DFT results

When H interstitial in amorphous In-Si-O (In:Si = 5:1) (charge -1 (hydroxyl), O–In bond lengths 2.15, 2.29 and 2.52 Å, H to next O 2.35 Å) is calculated with r2SCAN (remark: a learned potential made the glass; this method's wavenumbers just missed their lab check), the harmonic O–H stretch wavenumber is 3616 1/cm, the r(O–H) is 0.973 Å and the q_Bader(H) is 0.57 e.

We ran r2SCAN on H interstitial in amorphous In-Sc-O (In:Sc = 5:1) (charge: -1, species: hydroxyl, metal neighbors of O: In 2.14 Å, Sc 2.30 Å, In 2.36 Å, H to next O: 1.61 Å) (remark: a learned potential made the glass; this method's wavenumbers just missed their lab check) and found that its harmonic O–H stretch wavenumber is 3078 1/cm, its r(O–H) is 0.994 Å and its q_Bader(H) is 0.60 e.

When interstitial H in amorphous In-Sn-Zn-O with an In:Sn:Zn atomic ratio of 4:1:1 (charge +1 (hydroxyl), O–In bond lengths 2.10 and 2.20 Å, H to next O 1.66 Å) is calculated with r2SCAN (remark: a learned potential made the glass; this method's wavenumbers just missed their lab check), the harmonic O–H stretch wavenumber is 3146 1/cm, the r(O–H) is 0.991 Å and the q_Bader(H) is 0.60 e.

When interstitial H in amorphous In2O3 (in cells of 150 atoms) (charge +1 (hydroxyl), O–In bond lengths 2.13, 2.15 and 2.36 Å, H to next O 1.44 Å) is calculated with r2SCAN (remark: a learned potential made the glass; this method's wavenumbers just missed their lab check), the harmonic O–H stretch wavenumber is 2262 1/cm, the r(O–H) is 1.040 Å and the q_Bader(H) is 0.63 e.